DFT results

We ran transition-state theory on rev-vdW-DF2//r2SCAN+rVV10 on the reaction Ru(dmbd)(CO)3 → C9H9O3Ru* + H* (dissociative adsorption; dmbd = 2,3-dimethylbutadiene) on Pt(111), with a quarter layer of O in fcc hollows (2×2) (1.07 nm² cell) (remark: r2SCAN+rVV10 missed its lab check on barriers; a higher saddle may lie on the way; its electronic state is in doubt) and found that its log10(k/s⁻¹) from the adsorbed state at 100 °C is -2.7, its log10(k/s⁻¹) from the adsorbed state at 200 °C is 0.7, its log10(k/s⁻¹) from the adsorbed state at 300 °C is 2.9 and its log10(k/s⁻¹) from the adsorbed state at 400 °C is 4.5.

We ran transition-state theory on rev-vdW-DF2//r2SCAN+rVV10 on the reaction O-H* + O-MoO2Cl* → (O)2MoO2* + HCl (later ligand exchange; following O-H* + MoO2Cl2 → O-MoO2Cl* + HCl; the grafted Mo is bonded to two O of the surface) on hydroxylated m-HfO2(-111) (2.3 terminal OH nm⁻², 2.3 bridging OH nm⁻²) (1.31 nm² cell) (remark: r2SCAN+rVV10 missed its lab check on barriers; a higher saddle may lie on the way; a lower path may exist; the saddle may be that of another motion) and found that its decadic logarithm of the kinetic constant for passing over the barrier, k in s⁻¹, at 100 °C is -25.4, its decadic logarithm of the kinetic constant for passing over the barrier, k in s⁻¹, at 200 °C is -17.0, its decadic logarithm of the kinetic constant for passing over the barrier, k in s⁻¹, at 300 °C is -11.6 and its decadic logarithm of the kinetic constant for passing over the barrier, k in s⁻¹, at 400 °C is -7.8.

We ran transition-state theory on RPBE//r2SCAN+rVV10 on the reaction Cl* + H* → HCl(g) (recombinative desorption) at neighbouring atoms of two dimers in one row (Si-Cl and Si-H) on otherwise clean Si0.75Ge0.25(001)-2×1 with its in-plane lattice constant fixed to that of Si (strain −1.0%) (2.36 nm² cell) (remark: r2SCAN+rVV10 missed its lab check on barriers; one random arrangement of the alloy; the products lie above the transition state; the saddle may be that of another motion) and found that its decadic logarithm of the kinetic constant for passing over the barrier, k in s⁻¹, at 400 °C is -1.2, its decadic logarithm of the kinetic constant for passing over the barrier, k in s⁻¹, at 600 °C is 2.4, its decadic logarithm of the kinetic constant for passing over the barrier, k in s⁻¹, at 800 °C is 4.7 and its decadic logarithm of the kinetic constant for passing over the barrier, k in s⁻¹, at 1000 °C is 6.2.

When the etch step (*O)3SiH + HF(g) + H2O(g) → (*O)3SiF + H2(g) + H2O(g) (HF replacing H, with H2O as the proton's relay) on α-cristobalite SiO2(101) with 4.9 Si-H per nm² (1.63 nm² cell) is calculated with transition-state theory on HSE06-D3(BJ)//r2SCAN+rVV10 with a CCSD(T) cluster correction (remark: r2SCAN+rVV10 missed its lab check on barriers), the log10(k/s⁻¹) for barrier crossing from the adsorbed state at 25 °C is -13.0, the log10(k/s⁻¹) for barrier crossing from the adsorbed state at 250 °C is -2.8 and the log10(k/s⁻¹) for barrier crossing from the adsorbed state at 600 °C is 2.6.

When the etch step (*Si)(*SiH)2Si(OH) + H2O(g) + NH3(g) → (*Si)(*SiH)Si(OH)2 + *SiH2 + NH3(g) (H2O breaking the Si-Si chain bond, with NH3 as the proton's relay) on Si(110):H (1 H per top Si) (1.25 nm² cell) is calculated with transition-state theory on HSE06-D3(BJ)//r2SCAN+rVV10 with a CCSD(T) cluster correction (remark: r2SCAN+rVV10 missed its lab check on barriers), the log10(k/s⁻¹) for barrier crossing from the adsorbed state at 25 °C is -30.3, the log10(k/s⁻¹) for barrier crossing from the adsorbed state at 250 °C is -12.7 and the log10(k/s⁻¹) for barrier crossing from the adsorbed state at 600 °C is -3.3.

When the reaction In(CH3)3(g) → In(CH3)2* + CH3* (dissociative adsorption; In(CH3)2 goes to the N atom and CH3 to the Ga atom) at two bonded surface atoms (bare Ga and bare N) on clean GaN (11-20) facet (1.14 nm² cell) is calculated with transition-state theory on HSE06-D3(BJ)//r2SCAN+rVV10 (remark: r2SCAN+rVV10 missed its lab check on barriers; a lower path may exist), the log10(k/s⁻¹) from the adsorbed state at 700 °C is 11.7, the log10(k/s⁻¹) from the adsorbed state at 900 °C is 12.0 and the log10(k/s⁻¹) from the adsorbed state at 1100 °C is 12.2.

When the reaction SiH2Cl2(g) → SiHCl2* + H* (dissociative adsorption; SiHCl2 goes to the P atom and H to the Si atom) at the two atoms of one dimer (bare Si and bare P) on 2×1 reconstruction of the clean Si(001) surface (2.36 nm² cell) is calculated with transition-state theory on HSE06-D3(BJ)//r2SCAN+rVV10 (remark: r2SCAN+rVV10 missed its lab check on barriers; a lower path may exist; its electronic state is in doubt), the log10(k/s⁻¹) from the adsorbed state at 800 °C is 8.6 and the log10(k/s⁻¹) from the adsorbed state at 1000 °C is 9.1.

We ran transition-state theory on rev-vdW-DF2//r2SCAN+rVV10 on the reaction BH3(g) → BH2* + H* (dissociative adsorption) at the two atoms of one dimer (bare Ge and bare Ge) on clean Ge(001)-2×1 at an in-plane strain of +1.5% (2.64 nm² cell) (remark: r2SCAN+rVV10 missed its lab check on barriers) and found that its log10(k/s⁻¹) from the adsorbed state at 300 °C is 11.6, its log10(k/s⁻¹) from the adsorbed state at 400 °C is 11.9 and its log10(k/s⁻¹) from the adsorbed state at 500 °C is 12.0.

We ran transition-state theory on RPBE//r2SCAN+rVV10 on the etch step *NbF + *F → NbF2(g) (the Nb is an adatom, and takes F from the terrace) on (110) surface of niobium carrying 0.8 F per nm² on the terrace (1.23 nm² cell) (remark: not checked against measurements; a higher saddle may lie on the way; the products lie above the transition state) and found that its decimal logarithm of the rate constant for surmounting the barrier (s⁻¹) at T = 25 °C is 6.5, its decimal logarithm of the rate constant for surmounting the barrier (s⁻¹) at T = 250 °C is 9.2 and its decimal logarithm of the rate constant for surmounting the barrier (s⁻¹) at T = 600 °C is 10.6.

When the reaction Cl* + H* → HCl(g) (recombinative desorption) at the two atoms of one dimer (Ge-Cl and Ge-H) on otherwise clean Si(001)-2×1, with its top three layers of Ge (2.36 nm² cell) is calculated with transition-state theory on rev-vdW-DF2//r2SCAN+rVV10 (remark: r2SCAN+rVV10 missed its lab check on barriers), the decadic logarithm of the kinetic constant for passing over the barrier, k in s⁻¹, at 400 °C is 1.7, the decadic logarithm of the kinetic constant for passing over the barrier, k in s⁻¹, at 600 °C is 4.3, the decadic logarithm of the kinetic constant for passing over the barrier, k in s⁻¹, at 800 °C is 6.0 and the decadic logarithm of the kinetic constant for passing over the barrier, k in s⁻¹, at 1000 °C is 7.2.

When the ligand transfer F* + TiCl4 → Cl* + TiFCl3, which hands Cl to the added Hf atom (originally bonded to 6 F) on HfF4(100) surface with one added formula unit of HfF4 (1.52 nm² cell) is calculated with transition-state theory on ωB97M-V//r2SCAN+rVV10 (remark: r2SCAN+rVV10 missed its lab check on barriers; a higher saddle may lie on the way; the products lie above the transition state), the log10(k/s⁻¹) from the adsorbed state at 150 °C is 10.7, the log10(k/s⁻¹) from the adsorbed state at 250 °C is 11.0 and the log10(k/s⁻¹) from the adsorbed state at 350 °C is 11.3.

We ran transition-state theory on rev-vdW-DF2//r2SCAN+rVV10 on the etch step (*N)2(*NH)Si(NH2) + HF(g) + HF(g) → (*N)2(*NH)SiF + HF(g) + NH3(g) (HF replacing NH2, with a second HF as the proton's relay) on β-Si3N4(0001) surface with 6.0 NH2 and 6.0 NH groups per nm² (1.50 nm² cell) (remark: r2SCAN+rVV10 missed its lab check on barriers; a higher saddle may lie on the way; the saddle covers only a later part of the step) and found that its log10 of the rate constant (s⁻¹) from an intermediate at 25 °C is -7.4, its log10 of the rate constant (s⁻¹) from an intermediate at 250 °C is 1.3 and its log10 of the rate constant (s⁻¹) from an intermediate at 600 °C is 5.9.

We ran transition-state theory on RPBE//r2SCAN+rVV10 on the reaction N (adatom) + Si (top layer) → N (top layer) + Si (adatom) (an adatom's exchange into the top layer) on clean Si(001)-2×1 at an in-plane strain of +1.5% (2.44 nm² cell) (remark: not checked against measurements; its electronic state is in doubt) and found that its decadic logarithm of the kinetic constant for passing over the barrier, k in s⁻¹, at 400 °C is 5.0, its decadic logarithm of the kinetic constant for passing over the barrier, k in s⁻¹, at 600 °C is 6.9, its decadic logarithm of the kinetic constant for passing over the barrier, k in s⁻¹, at 800 °C is 8.0 and its decadic logarithm of the kinetic constant for passing over the barrier, k in s⁻¹, at 1000 °C is 8.8.

When the reaction CH3* + H* → CH4(g) (recombinative desorption) at two neighbouring top atoms (B-CH3 and Ga-H) on otherwise hydrogen-covered GaN(0001) surface (H on three top atoms in four, 1.05 nm² cell) is calculated with transition-state theory on r2SCAN+rVV10 (remark: this method missed its lab check on barriers), the log10 of the rate constant in s⁻¹ from an intermediate at 700 °C is 1.2, the log10 of the rate constant in s⁻¹ from an intermediate at 900 °C is 3.3 and the log10 of the rate constant in s⁻¹ from an intermediate at 1100 °C is 4.8.

When the etch step *WOCl + *Cl → WOCl2(g) (the W is an adatom, and takes Cl from the terrace) on (110) surface of tungsten carrying 0.9 Cl per nm² on the terrace (1.13 nm² cell) is calculated with transition-state theory on rev-vdW-DF2//r2SCAN+rVV10 (remark: not checked against measurements; a higher saddle may lie on the way; a lower path may exist; the products lie above the transition state), the decimal logarithm of the rate constant for surmounting the barrier (s⁻¹) at T = 25 °C is -8.5, the decimal logarithm of the rate constant for surmounting the barrier (s⁻¹) at T = 250 °C is 0.8 and the decimal logarithm of the rate constant for surmounting the barrier (s⁻¹) at T = 600 °C is 5.7.

When the reaction NH2* → NH* + H* (ligand's decomposition on a metal; following NH3 → NH2* + H) on pristine Mo(110) surface (1.12 nm² cell) is calculated with transition-state theory on r2SCAN+rVV10, the decadic logarithm of the kinetic constant for passing over the barrier, k in s⁻¹, at 100 °C is 8.3, the decadic logarithm of the kinetic constant for passing over the barrier, k in s⁻¹, at 200 °C is 9.3, the decadic logarithm of the kinetic constant for passing over the barrier, k in s⁻¹, at 300 °C is 9.9 and the decadic logarithm of the kinetic constant for passing over the barrier, k in s⁻¹, at 400 °C is 10.4.

We ran transition-state theory on HSE06-D3(BJ)//r2SCAN+rVV10 on the reaction H* + H* → H2(g) (recombinative desorption) at the two atoms of one dimer (Si-H and Si-H) on otherwise clean Si0.25Ge0.75(001)-2×1 (2.51 nm² cell) (remark: r2SCAN+rVV10 missed its lab check on barriers; one random arrangement of the alloy) and found that its decadic logarithm of the kinetic constant for passing over the barrier, k in s⁻¹, at 300 °C is -7.1, its decadic logarithm of the kinetic constant for passing over the barrier, k in s⁻¹, at 400 °C is -4.0 and its decadic logarithm of the kinetic constant for passing over the barrier, k in s⁻¹, at 500 °C is -1.8.

We ran transition-state theory on HSE06-D3(BJ)//r2SCAN+rVV10 on the reaction Si2H6(g) → SiH3* + SiH3* (dissociative adsorption; SiH3 goes to the Si atom and SiH3 to the C atom) at the two atoms of one dimer (bare Si and bare C) on Si(001)-(2×1) with all other surface sites capped by H (2.36 nm² cell) (remark: r2SCAN+rVV10 missed its lab check on barriers) and found that its log10(k/s⁻¹) from the adsorbed state at 800 °C is 10.0 and its log10(k/s⁻¹) from the adsorbed state at 1000 °C is 10.3.

When the reaction O-Hf(C5H5)(NMe2)2* + H2O → O-Hf(C5H5)(NMe2)(OH)* + HNMe2 (co-reactant's ligand exchange; following O-H* + HfCp(NMe2)3 → O-Hf(C5H5)(NMe2)2* + HNMe2; the grafted Hf is bonded to two O of the surface) on hydroxylated ZrO2 (monoclinic) (-111), 4.5 bridging OH/nm^2 (1.33 nm² cell) is calculated with transition-state theory on RPBE//r2SCAN+rVV10 (remark: r2SCAN+rVV10 missed its lab check on barriers; a higher saddle may lie on the way; the barrier may be largely the molecule's release from another site), the log10(k/s⁻¹) from the adsorbed state at 400 °C is 4.9.

We ran transition-state theory on r2SCAN+rVV10 on the reaction Ga (adatom) + Ge (top layer) → Ga (top layer) + Ge (adatom) (an adatom's exchange into the top layer) on 2×1 reconstruction of the clean Ge(001) surface (2.56 nm² cell) (remark: not checked against measurements) and found that its decadic logarithm of the kinetic constant for passing over the barrier, k in s⁻¹, at 300 °C is 5.3, its decadic logarithm of the kinetic constant for passing over the barrier, k in s⁻¹, at 400 °C is 6.4 and its decadic logarithm of the kinetic constant for passing over the barrier, k in s⁻¹, at 500 °C is 7.3.

We ran transition-state theory on r2SCAN+rVV10 on the reaction H* + Cl* → HCl(g) (recombinative desorption) at the two atoms of one dimer (Ge-H and Sn-Cl) on Ge(001)-(2×1) with all other surface sites capped by H (2.56 nm² cell) (remark: this method missed its lab check on barriers; the products lie above the transition state) and found that its decadic logarithm of the kinetic constant for passing over the barrier, k in s⁻¹, at 300 °C is -1.5, its decadic logarithm of the kinetic constant for passing over the barrier, k in s⁻¹, at 400 °C is 0.6 and its decadic logarithm of the kinetic constant for passing over the barrier, k in s⁻¹, at 500 °C is 2.2.

We ran transition-state theory on HSE06-D3(BJ)//r2SCAN+rVV10 on the reaction O-H* + O-HfCl3* → (O)2HfCl2* + HCl (later ligand exchange; following O-H* + HfCl4 → O-HfCl3* + HCl; the grafted Hf is bonded to one O and two OH of the surface) on α-phase Al2O3(0001) surface after hydroxylation, with an areal density of bridging OH of 15.3 nm⁻² (1.37 nm² cell) (remark: r2SCAN+rVV10 missed its lab check on barriers; a lower path may exist; the products lie above the transition state) and found that its decadic logarithm of the kinetic constant for passing over the barrier, k in s⁻¹, at 100 °C is -10.1, its decadic logarithm of the kinetic constant for passing over the barrier, k in s⁻¹, at 200 °C is -5.3, its decadic logarithm of the kinetic constant for passing over the barrier, k in s⁻¹, at 300 °C is -2.1 and its decadic logarithm of the kinetic constant for passing over the barrier, k in s⁻¹, at 400 °C is 0.1.

When the etch step *TaCl + *Cl → TaCl2(g) (the Ta is an adatom, and takes Cl from the terrace) on (110) surface of tantalum carrying 3.3 Cl per nm² on the terrace (1.23 nm² cell) is calculated with transition-state theory on r2SCAN+rVV10 (remark: not checked against measurements; the products lie above the transition state), the decimal logarithm of the rate constant for surmounting the barrier (s⁻¹) at T = 25 °C is 6.6, the decimal logarithm of the rate constant for surmounting the barrier (s⁻¹) at T = 250 °C is 9.4 and the decimal logarithm of the rate constant for surmounting the barrier (s⁻¹) at T = 600 °C is 10.8.

When the reaction Co(C5H5)(CO)* → Co(C5H5)* + CO* (further dissociation; following CoCp(CO)2 → Co(C5H5)(CO)* + CO*; the grafted Co is bonded to three Rh of the surface) on pristine Rh(111) surface (0.99 nm² cell) is calculated with transition-state theory on r2SCAN+rVV10 (remark: not checked against measurements; r2SCAN+rVV10's magnetism here may be an artefact), the decadic logarithm of the kinetic constant for passing over the barrier, k in s⁻¹, at 100 °C is 10.2, the decadic logarithm of the kinetic constant for passing over the barrier, k in s⁻¹, at 200 °C is 11.0, the decadic logarithm of the kinetic constant for passing over the barrier, k in s⁻¹, at 300 °C is 11.5 and the decadic logarithm of the kinetic constant for passing over the barrier, k in s⁻¹, at 400 °C is 11.8.

We ran transition-state theory on HSE06-D3(BJ)//r2SCAN+rVV10 on the ligand transfer F* + AlCl(CH3)2 → Cl* + AlF(CH3)2, which hands Cl to a top La atom (originally bonded to 9 F) on LaF3(0001) slab (1.33 nm² cell) (remark: r2SCAN+rVV10 missed its lab check on barriers; a higher saddle may lie on the way; a lower path may exist; the products lie above the transition state; the saddle may be that of another motion) and found that its log10(k/s⁻¹) from the adsorbed state at 150 °C is 6.2, its log10(k/s⁻¹) from the adsorbed state at 250 °C is 7.6 and its log10(k/s⁻¹) from the adsorbed state at 350 °C is 8.5.

We ran transition-state theory on r2SCAN+rVV10 on the reaction H* + H* → H2(g) (recombinative desorption) at two bonded surface atoms (Ga-H and N-H) on otherwise clean GaN(10-10), with one In atom in the nearest like top site that isn't bonded to the site (1.32 nm² cell) (remark: this method missed its lab check on barriers) and found that its decadic logarithm of the kinetic constant for passing over the barrier, k in s⁻¹, at 700 °C is 1.3, its decadic logarithm of the kinetic constant for passing over the barrier, k in s⁻¹, at 900 °C is 3.4 and its decadic logarithm of the kinetic constant for passing over the barrier, k in s⁻¹, at 1100 °C is 4.8.

We ran transition-state theory on rev-vdW-DF2//r2SCAN+rVV10 on the reaction CH3* + H* → CH4(g) (recombinative desorption) at the two atoms of one dimer (In-CH3 and P-H) on otherwise clean InP(001) with the (2×4) mixed-dimer reconstruction (2.77 nm² cell) (remark: r2SCAN+rVV10 missed its lab check on barriers) and found that its decadic logarithm of the kinetic constant for passing over the barrier, k in s⁻¹, at 400 °C is 1.9, its decadic logarithm of the kinetic constant for passing over the barrier, k in s⁻¹, at 550 °C is 3.9 and its decadic logarithm of the kinetic constant for passing over the barrier, k in s⁻¹, at 700 °C is 5.2.

When the ligand transfer F* + AlCl(CH3)2 → CH3* + AlFCl(CH3), which hands CH3 to the added Al atom (originally bonded to 5 F) on defective α-AlF3(01-12) surface with one AlF3 added as an ad-unit (1.92 nm² cell) is calculated with transition-state theory on rev-vdW-DF2//r2SCAN+rVV10 (remark: r2SCAN+rVV10 missed its lab check on barriers; a higher saddle may lie on the way; the barrier may be largely the molecule's release from another site; the products lie above the transition state), the log10(k/s⁻¹) from the adsorbed state at 150 °C is -8.4, the log10(k/s⁻¹) from the adsorbed state at 250 °C is -4.3 and the log10(k/s⁻¹) from the adsorbed state at 350 °C is -1.5.

When the reaction HfCl3* → HfCl2* + Cl* (further dissociation; following HfCl4 → HfCl3* + Cl*; the grafted Hf is bonded to three O of the surface) on unfunctionalized a-InGaZnO4 (1.16 nm² cell) is calculated with transition-state theory on RPBE//r2SCAN+rVV10 (remark: not checked against measurements; one patch of a glass that a learned potential made; other bonds change too), the barrier-crossing rate constant at 100 °C expressed as log10(k/s⁻¹) is 8.7, the barrier-crossing rate constant at 200 °C expressed as log10(k/s⁻¹) is 9.3, the barrier-crossing rate constant at 300 °C expressed as log10(k/s⁻¹) is 9.8 and the barrier-crossing rate constant at 400 °C expressed as log10(k/s⁻¹) is 10.1.